Simulation summary

Q: What does HSE06 give for Bi₄MgO₉ in #13?
A: The calculated band-gap energy is 2.38 eV.

Task: estimate the HSE06 result for C₂H₉Cl₂N₅ in #14.
Answer: calculated band-gap energy 5.13 eV

Task: estimate the r²SCAN result for Zr4IrCu in I422.
Answer: calculated band-gap energy 0.00 eV

Task: estimate the HSE06 result for RuSe2 in C2/m.
Answer: calculated band-gap energy 0.31 eV
In the lab, RuSe2 (Pa-3) shows a band gap of 0.9 eV.

Q: What does HSE06 give for Sr3CrSn2O9 in C2/m?
A: The calculated band-gap energy is 2.38 eV.

Task: estimate the HSE06 result for V₃WO₄(PO₄)₄ in #3.
Answer: calculated band-gap energy 0.00 eV

Q: What does HSE06 give for FePd₉Cu₂ in #123?
A: The calculated band-gap energy is 0.00 eV.

Q: What does r²SCAN give for Lu2Sc2Si2C in I4/mmm?
A: The calculated band-gap energy is 0.00 eV.

Q: What does HSE06 give for ZrIrZnAl in F-43m?
A: The calculated band-gap energy is 0.37 eV.

Q: What does r²SCAN give for Y₅CSe₄ in #139?
A: The calculated band-gap energy is 0.00 eV.

Task: estimate the r²SCAN result for CeFeH₅ in #71.
Answer: calculated band-gap energy 0.00 eV

Task: estimate the r2SCAN+U result for K₄Mg₃MnF₁₂ in #229.
Answer: calculated band-gap energy 4.92 eV

Task: estimate the HSE06 result for Cs4KReO6 in C2/m.
Answer: calculated band-gap energy 3.55 eV

Task: estimate the HSE06 result for K3NiPd2O6 in C2/m.
Answer: calculated band-gap energy 0.71 eV

Task: estimate the r²SCAN result for Zn₃ScAlO₆ in #160.
Answer: calculated band-gap energy 2.61 eV

Task: estimate the HSE06 result for LiCdPS₄ in #82.
Answer: calculated band-gap energy 3.98 eV

Q: What does HSE06 give for Cs₃Ce₂SnS₆ in #12?
A: The calculated band-gap energy is 0.22 eV.

Task: estimate the r²SCAN result for Mn₂Ni₄Zn₃ in #164.
Answer: calculated band-gap energy 0.00 eV

Q: What does r2SCAN+U give for Sr₃Mn₂MoO₉ in #164?
A: The calculated band-gap energy is 0.00 eV.

Task: estimate the HSE06 result for Rb3Ac2BiS6 in C2/m.
Answer: calculated band-gap energy 3.76 eV

Q: What does r²SCAN give for La2Rh2AuSi3 in Amm2?
A: The calculated band-gap energy is 0.00 eV.

Task: estimate the r²SCAN result for BiInTaO₆ in #102.
Answer: calculated band-gap energy 0.00 eV

Q: What does r²SCAN give for Ta₂Pd₅Pt₅ in #12?
A: The calculated band-gap energy is 0.00 eV.

Task: estimate the HSE06 result for Ca(N₂H₄)₂(BH₄)₂ in #12.
Answer: calculated band-gap energy 7.24 eV